crystal & symmetry & functional & result \\
\hline
AlInPt$_{6}$ & P4/mmm & PBEsol & elastic constant C33 320.8 GPa; elastic constant C44 103.2 GPa; Poisson's ratio (Hill average) 0.345; longitudinal speed of sound in a polycrystal 4.418 km/s; transverse speed of sound in a polycrystal 2.150 km/s; elastic Debye temperature 290.1 K \\
Zn$_{4}$Ca$_{4}$SiGe$_{3}$ & Imm2 & PET-OMat-S (machine-learned potential) & volume 22 Å³/atom \\